Calculated properties

Compound, Case, Method, Distance from La to Sb (the 3 nearest Sb among the neighbors of La and of its starting site) [Å], Distance from La to Sb (the 4th nearest Sb among the neighbors of La and of its starting site) [Å]
AlSb (aluminum antimonide), "aluminum-site lanthanum, charge q = 0, off-site relaxation of La, quasi-interstitial beside the vacant site", DFT-r2SCAN, 3.02, 3.43